Simulation summary

Crystal & Case & Method & Remark & log10 uptake-rate ratio, Mo(110) over SiO$_{2}$, at 400 °C (lower bound) & Orders of magnitude by which uptake on Mo(110) is faster than on SiO$_{2}$ at 400 °C, upper limit \\
\hline
bare Mo(110) versus amorphous SiO2 with 4.1 OH per nm² & initial uptake of MoCl5 after the inhibitor tris(dimethylamino)(methyl)silane (100 Pa; a full layer wherever it stays), precursor at 10 Pa & transition-state theory on optB88-vdW//r2SCAN+rVV10 (no better than guessing on published processes) & r2SCAN+rVV10 missed its lab check on sticking probabilities; first steps on ideal surfaces, not a film's selectivity; one patch of a glass that a learned potential made; the limits are for a further step that takes 1 s or no time; the slab has a lower form; this approach missed its lab check on selectivity; uptake on Mo(110) may be too high; uptake on SiO2 is rough & 0.6 & 2.5 \\